{"compound": "near-interface C_O plus H in an a-Al₂O₃/a-In₃GaZn₂O₈ stack", "system": "within non-crystalline In₃GaZn₂O₈, 5.3 Å from interface no. 1", "method": "r²SCAN", "remark": "one site in one model; includes a wider rearrangement of the stack; an unsure charge correction; the passivant doesn't stay bonded at the defect; its depth differs with its charge; not checked against measurements", "passivation energy with respect to molecular H₂ for EF at midgap of amorphous In₃GaZn₂O₈ (exothermic < 0) [eV]": -1.44}
{"compound": "Si vacancy with added 2 H near the interface of pseudomorphic Si0.75Ge0.25 on Si(001)", "system": "depth in Si = 3.4 Å, relative to interface 1", "method": "r²SCAN", "remark": "one site in one model; not checked against measurements", "energy of reaction for passivation, with the atomic chemical potential fixed by H₂ molecules and EF at the centre of the Si₀.₇₅Ge₀.₂₅ band gap (negative if energy is released) [eV]": -1.49}
{"compound": "near-interface W_Ga plus H in an a-HfO₂/a-InGaZnO₄ stack", "system": "within non-crystalline InGaZnO₄, 2.8 Å from interface no. 1", "method": "r²SCAN", "remark": "one site in one model; includes a wider rearrangement of the stack; an unsure charge correction; its depth differs with its charge; not checked against measurements", "passivation energy with respect to molecular H₂ for EF at midgap of amorphous InGaZnO₄ (exothermic < 0) [eV]": -1.49}
{"compound": "an N vacancy with added 2 H near the interface of Si2N2O on Si(001)", "system": "0.2 Å into the Si from interface 1", "method": "r²SCAN", "remark": "one site in one model; the passivant doesn't stay bonded at the defect; not checked against measurements", "ΔE_pass (molecular H₂ reference, EF at Si midgap, negative if exothermic) [eV]": -0.45}
{"compound": "defect complex V_O + 2 H near the heterointerface of an amorphous SiO₂ film on amorphous InGaZnO₄", "system": "within non-crystalline SiO₂, 5.6 Å from interface no. 2", "method": "r²SCAN", "remark": "one site in one model; the passivant doesn't stay bonded at the defect; includes a wider rearrangement of the stack; an unsure charge correction; its depth differs with its charge; not checked against measurements", "passivation energy with respect to molecular H₂ for EF at midgap of amorphous InGaZnO₄ (exothermic < 0) [eV]": -3.25}
{"compound": "O vacancy near the SiO₂-on-Si(001) interface after H addition to the defect", "system": "within non-crystalline SiO₂, 5.3 Å from interface no. 1", "method": "HSE", "remark": "one site in one model; not checked against measurements", "ΔE_pass (molecular H₂ reference, EF at Si midgap, negative if exothermic) [eV]": 1.00}
{"compound": "V_O–2H complex near the Al₂O₃/As-terminated GaAs(001) interface", "system": "a-Al₂O₃, 1.8 Å from interface 1 = upper As-terminated GaAs(001) surface in contact with Al₂O₃", "method": "HISS", "remark": "one site in one model; not checked against measurements", "energy of reaction for passivation, with the atomic chemical potential fixed by H₂ molecules and EF at the centre of the GaAs band gap (negative if energy is released) [eV]": -0.46}